wurtz-kesterite Ag2ZnSiS4, Cu substitutional on Zn (Cu_Zn), sublattice concentration 1/4
functional: GGA-PBEsol
substitution energy: 1.4 eV

tetragonal Li2CuAsS4 (#121), O substitutional on S (O_S), sublattice concentration 1/20
functional: r²SCAN
substitution energy: -1.7 eV

rhombohedral TiVMo2O6 (#146), Hf substitutional on Ti (Hf_Ti), sublattice concentration 1/4
functional: r²SCAN
remark: doubtful: two programs disagree under PBEsol
substitution energy: -0.7 eV

triclinic Li4TeO5 (#2), N substitutional on O (N_O) (site 5 of 5), sublattice concentration 1/20
functional: PBEsol+D3(BJ)
remark: doubtful: it includes the strain energy of another functional's geometry
substitution energy: 5.2 eV

Y6Pt13Ga4 (Im-3m), Ni substituting for Pt (next to 6 Y), 1 in 26
functional: r2SCAN+rVV10
remark: doubtful: it includes the strain energy of another functional's geometry
substitution energy: 2.2 eV

CsNa2H3 (Immm), Pb substituting for Na, 1 in 18
functional: HSE
substitution energy: 2.3 eV

monoclinic Sn5Ge2Si5 (#6), Ga substitutional on Sn (Ga_Sn) (next to 1 Ge and 3 Sn), sublattice concentration 1/10
functional: HSE
remark: doubtful: it includes the strain energy of another functional's geometry
substitution energy: -0.3 eV

rhombohedral Mn5Al8 (#160), Ni substitutional on Al (Ni_Al) (next to 8 Al and 4 Mn), sublattice concentration 1/16
functional: PET-OMat-S (machine-learned potential)
substitution energy: -0.5 eV